Crystal & Space group & System & Method & Result \\
\hline
monoclinic zirconium platinum selenide ZrPtSe$_4$ & C2/m, #12 & atomically thin sheet, 1 monolayer & HSE06+D3 & mean nearest-neighbour distance 2.564 Å; thickness d from the bottommost to the topmost atom 3.384 Å; lattice parameter along the a axis 3.728 Å; b lattice parameter 12.39 Å \\
tetragonal copper hafnium phosphide CuHfP$_2$ & P4/nmm, #129 & - & SevenNet-l3i5 (machine-learned potential) & volume per atom 14.8 A^3/atom \\